Computed values

SiO2(101) (α-cristobalite, single SiOH: 4.9 nm⁻²), C atom (in C8H19N2OW; bonded to 3 H and C; one of 6 alike) of the adsorbed product of the step O-W(NtBu)2(NMe2)* + H2O → O-W(NtBu)2(OH)* + HNMe2 (earlier: W(NtBu)2(NMe2)2 binds at O-H and loses NMe2 as HNMe2), adsorption density 0.61 nm⁻²; r2SCAN+rVV10 (remark: the product may have lower forms); d_C-H 1.09 Å; C–C bond length 1.53 Å; Δz above the uppermost heavy atom of the adsorbate-free surface 4.0 Å
bare monoclinic HfO2(-111), surface Hf atom (bonded to 6 O, and to N of the adsorbate; 1.2 Å below the adsorbate-free surface's top heavy atom) beside reacted SiH2(NHtBu)2 (split into C4H12NSi (on Hf and O) and C4H10N (on Hf)), coverage 0.76 per nm²; r2SCAN ΔSCF on r2SCAN+rVV10 geometries (remark: its lab check passed, but had no case like this; its calibration, in a metal, may not carry over; other products may be lower; less sure for a transition metal in a compound); Hf 4f7/2 core ionization energy (relative to the vacuum level of the surface with no adsorbate, calibrated using one experimental peak) 21.12 eV
glassy InGaZnO4, O atom (bonded to 1 In and 2 Ga at 1.89 to 2.20 Å), defect-free, melt-quenched sample 1; HSE06 on r2SCAN geometries (remark: such values missed their lab check; a learned potential made the glass); nuclear quadrupole coupling constant C_Q of ¹⁷O 5.16 MHz
Ru(0001) (clean surface), reaction [C4H9S]* + Ru(chd)(CO)3 → [C4H9S]Ru(chd)(CO)2* + CO (Ru(chd)(CO)3 = tricarbonyl(1,3-cyclohexadiene)ruthenium) at a full inhibitor layer of butanethiol (bound by BuSH → C4H9S* + ½ H2; 5.7 per nm²), less one molecule per cell,, slab cell with a surface area of 1.57 nm²; rev-vdW-DF2//r2SCAN+rVV10 (remark: not checked against measurements; the top may be a constrained point on the way into the layer); apparent activation energy relative to the separated reactants 3.38 eV
the reaction Mo(OH)* → MoO* + H* on Mo(110); harmonic transition-state theory on rev-vdW-DF2 (remark: this method missed its lab check on barriers); log10 k_fwd (s⁻¹) at 200 °C 7.4; log10 k_fwd (s⁻¹) at 300 °C 8.4; log10 k_fwd (s⁻¹) at 400 °C 9.1; common logarithm of the rate constant of the back reaction in s⁻¹ per site, at 300 °C and unit coverages -1.1